With DFT-r2SCAN, we obtain for a film of crystalline HfScN2 on amorphous HfO2 (remark: a learned potential made the glass; this method failed its lab check) an effective work function of 3.363 eV.

Calculations on a film of Al3Pd on amorphous Al2O3 with DFT-r2SCAN (remark: a learned potential made the glass; this method failed a lab check: effective work function on HfO₂) yield an effective work function of 3.631 eV.

Calculations on a film of Ba3Mo on amorphous HfO2 with DFT-r2SCAN (remark: a learned potential made the glass; this method failed a lab check: effective work function on HfO₂) yield an effective work function of 3.170 eV.

With DFT-r2SCAN, we obtain for a film of RhSc on amorphous ZrO2 (remark: a learned potential made the glass; this method failed a lab check: effective work function on HfO₂) an effective work function of 3.714 eV.

Calculations on a film of FeMo on amorphous ZrO2 with DFT-r2SCAN (remark: a learned potential made the glass; this method failed a lab check: effective work function on HfO₂) yield an effective work function of 4.110 eV.

Calculations on a film of crystalline Ir3Zr on amorphous ZrO2, with 4.5 O/nm² at the interface with DFT-r2SCAN (remark: a learned potential made the glass; this method failed its lab check) yield an effective work function of 4.553 eV.

With DFT-r2SCAN, we obtain for a film of crystalline Zr3HfC4 on amorphous HfSiO4, with 2 O/nm² at the interface (remark: a learned potential made the glass; this method failed its lab check) an effective work function of 3.834 eV.

With DFT-r2SCAN, we obtain for a film of PtZr on amorphous HfO2 (remark: a learned potential made the glass; this method failed a lab check: effective work function on HfO₂) an effective work function of 3.655 eV.

Calculations on a film of largely disordered NiZr on amorphous Al2O3, with 7 O/nm² at the interface with DFT-r2SCAN (remark: a learned potential made the glass; this method failed its lab check) yield an effective work function of 3.661 eV.

With DFT-r2SCAN, we obtain for a film of crystalline CuTa on amorphous Al2O3, with 2 O/nm² at the interface (remark: a learned potential made the glass; this method failed its lab check) an effective work function of 4.119 eV.

With DFT-r2SCAN, we obtain for Rh3Ti on amorphous Al2O3 (remark: a learned potential made the glass; this method failed a lab check: effective work function on HfO₂) an effective work function of 4.451 eV.

With DFT-r2SCAN, we obtain for a film of largely disordered LuNb on amorphous HfO2, with 2 O/nm² at the interface (remark: a learned potential made the glass; this method failed its lab check) an effective work function of 3.441 eV.

Calculations on a film of Pb3Pt on amorphous Al2O3 with DFT-r2SCAN (remark: a learned potential made the glass; this method failed a lab check: effective work function on HfO₂) yield an effective work function of 4.061 eV.

With DFT-r2SCAN, we obtain for a film of AlSb on amorphous HfO2 (remark: a learned potential made the glass; this method failed a lab check: effective work function on HfO₂) an effective work function of 3.452 eV.

Calculations on crystalline Tc3Al on amorphous HfO2 with DFT-r2SCAN (remark: a learned potential made the glass; this method failed its lab check) yield an effective work function of 4.149 eV.

Calculations on a film of Hf3Pt on amorphous Al2O3 with DFT-r2SCAN (remark: a learned potential made the glass; this method failed a lab check: effective work function on HfO₂) yield an effective work function of 3.802 eV.

Calculations on a film of largely disordered IrZr on amorphous ZrO2, with 4.5 O/nm² at the interface with DFT-r2SCAN (remark: a learned potential made the glass; this method failed its lab check) yield an effective work function of 3.851 eV.

Calculations on a film of AuMo on amorphous Al2O3 with DFT-r2SCAN (remark: a learned potential made the glass; this method failed a lab check: effective work function on HfO₂) yield an effective work function of 4.461 eV.

Calculations on a film of MoSi on amorphous HfO2 with DFT-r2SCAN (remark: a learned potential made the glass; this method failed a lab check: effective work function on HfO₂) yield an effective work function of 4.043 eV.

Calculations on a film of Pt3Os on amorphous HfO2 with DFT-r2SCAN (remark: a learned potential made the glass; this method failed a lab check: effective work function on HfO₂) yield an effective work function of 4.897 eV.

With DFT-r2SCAN, we obtain for a film of crystalline Ru on amorphous ZrO2, with 4.5 O/nm² at the interface (remark: a learned potential made the glass; this method failed its lab check) an effective work function of 5.002 eV.

With DFT-r2SCAN, we obtain for a film of largely disordered AuLa on amorphous HfSiO4 (remark: a learned potential made the glass; this method failed its lab check) an effective work function of 3.639 eV.

With DFT-r2SCAN, we obtain for largely disordered Hf3Cu on amorphous HfO2 (remark: a learned potential made the glass; this method failed its lab check) an effective work function of 3.573 eV.

With DFT-r2SCAN, we obtain for a film of crystalline IrV on amorphous HfSiO4, with 2 O/nm² at the interface (remark: a learned potential made the glass; this method failed its lab check) an effective work function of 4.754 eV.

With DFT-r2SCAN, we obtain for a film of BeSr on amorphous Al2O3 (remark: a learned potential made the glass; this method failed a lab check: effective work function on HfO₂) an effective work function of 3.217 eV.

With DFT-r2SCAN, we obtain for crystalline MoTi on amorphous HfO2 with 7 O/nm² between them (remark: a learned potential made the glass; this method failed its lab check) an effective work function of 3.940 eV.

With DFT-r2SCAN, we obtain for crystalline Zr3WC4 on amorphous Al2O3 with 2 O/nm² between them (remark: a learned potential made the glass; this method failed its lab check) an effective work function of 3.830 eV.

With DFT-r2SCAN, we obtain for a film of crystalline Ti3ZrN4 on amorphous HfO2, with 4.5 O/nm² at the interface (remark: a learned potential made the glass; this method failed its lab check) an effective work function of 4.738 eV.

With DFT-r2SCAN, we obtain for AgRe on amorphous HfO2 (remark: a learned potential made the glass; this method failed a lab check: effective work function on HfO₂) an effective work function of 3.893 eV.

Calculations on crystalline Nb3TaN4 on amorphous Al2O3 with 2 O/nm² between them with DFT-r2SCAN (remark: a learned potential made the glass; this method failed its lab check) yield an effective work function of 4.600 eV.

Calculations on a film of crystalline AlTc on amorphous Al2O3, with 4.5 O/nm² at the interface with DFT-r2SCAN (remark: a learned potential made the glass; this method failed its lab check) yield an effective work function of 4.818 eV.

With DFT-r2SCAN, we obtain for CuRe on amorphous ZrO2 (remark: a learned potential made the glass; this method failed a lab check: effective work function on HfO₂) an effective work function of 4.164 eV.